First-principles data

We ran r2SCAN on TiPtAl₂ [Fm-3m, No. 225] (in the TiNiAl₂ lattice) and found that its elastic Debye temperature is 447.2 K.

When Li2Y [Fd-3m] is calculated with PBEsol, the density of states within about 0.2 eV of the Fermi level is 0.864 states/eV per atom.

We ran PBEsol on Ta2S5 [Cmmm] and found that its density of states within about 0.2 eV of the Fermi level is 0.532 states/eV per atom, its shear modulus (Hill average) is 37.12 GPa and its Young's modulus (Hill average) is 96.65 GPa.

When Zn₆SSe₅ [P3m1, No. 156] is calculated with LDA, the volume is 21 Å³/atom.